Simulation summary

With optB88-vdW, we obtain for SbPO5 (C2/c) (+1.2% shear strain between [010] and [100]) a mean electron mass of 0.65 electron masses.

Calculations on Na2TeCl3Br3 (R3m) with DFT (PBEsol) yield a calculated band gap of 2.00 eV.

Calculations on La2Au4AgPb (No. 166) with MACE-MPA-0 (machine-learned potential) yield an elastic constant C44 of 8.44 GPa.

Calculations on Rb2O6BrCl (No. 8) with WC yield a mean electron mass of 0.83 electron masses.

With MS2, we obtain for a freestanding sheet of BGeTe an ionization potential of 3.61 eV.

With DFT (PBE), we obtain for wurtzite InP (P63mc) a lowest optical phonon at the zone centre (negative if imaginary) of 52.43 cm⁻¹.

Calculations on TiNbCu6 (No. 25) with AM05 yield a density of states within about 0.2 eV of the Fermi level of 0.486 states/eV per atom.

With DFT (PBE), we obtain for In2Ga2P3Sb (No. 6) (remark: doubtful: it includes the strain energy of another functional's geometry) an energy of formation of -0.21 eV per atom.

With DFT (PBEsol), we obtain for HfZrN2 (P4/mmm) (remark: without LO-TO splitting) a top optical phonon of 526 cm⁻¹.

Calculations on Mg3HgO4 (No. 8) with MACE-MPA-0 (machine-learned potential) yield a volume of 13.5 Å³ per atom.

With r2SCAN meta-GGA, we obtain for In2SeS (No. 31) (+1.6% (001) biaxial strain, out-of-plane dimension fixed) a mean electron mass of 0.42 electron masses.

Calculations on Fe7Pt (No. 229) with MACE-MPA-0 (machine-learned potential) yield a volume of 12.5 Å³ per atom.

Calculations on rock-salt BaSe (Fm-3m) with DFT (PBEsol) yield a mean electron mass of 0.40 electron masses.

Calculations on PtCd2 (No. 225) with MACE-MPA-0 (machine-learned potential) yield a volume of 22.3 Å³ per atom.

With r2SCAN meta-GGA, we obtain for Y2TaNbO8 (No. 3) a calculated smallest direct gap of 4.218 eV.

Calculations on SnOS (No. 129) with r2SCAN meta-GGA yield a density of states within about 0.2 eV of the Fermi level of 0.383 states/eV per atom.